Calculated properties

hydroxylated monoclinic HfO2(-111) surface (2.3 terminal OH/nm², 2.3 bridging OH/nm²), surface Hf atom (bonded to 6 O, and to O of the adsorbate; 1.6 Å below the adsorbate-free surface's top heavy atom) beside intact adsorbed SiMe3(OMe), adsorbed at an areal density of 0.76/nm²; HSE06 ΔSCF on r²SCAN+rVV10 geometries (remark: its lab check passed, but had no case like this; at best metastable, as a reacted form is lower; less sure for a transition metal in a compound); core-level Hf 4f7/2 binding-energy shift (relative to the substrate's own line): 0.31 eV
α-cristobalite SiO2(101) with 4.9 single silanols per nm², Hf atom (in Cl3H2HfO3Si; bonded to 3 O, and to 2 O of the surface) of the adsorbed product of the step Hf-O-H* + SiCl4 → Hf-O-SiCl3* + HCl (earlier: HfCl4 binds at O-H and loses Cl as HCl, then H2O replaces the grafted group's Cl with OH, releasing HCl (three times)), coverage 0.61 per nm²; PBEsol ΔSCF on r²SCAN+rVV10 geometries (remark: not checked against measurements; the product may have lower forms; less sure for a transition metal in a compound); core-level Hf 4f7/2 binding-energy shift (relative to Hf bonded to 4 Cl in gaseous HfCl4): -1.28 eV